Calculations on Zn on Ga's site at the antiphase boundary on (110) in GaSb in F-43m (charge -1) with HSE06 on r2SCAN geometries (VASP) (remark: not checked against measurements) yield a ΔE_seg (site adjacent to the fault plane, nearest position, negative = segregation favored) of 0.229 eV and a segregation energy at the lowest-energy site near the fault (negative = bound) of -0.023 eV.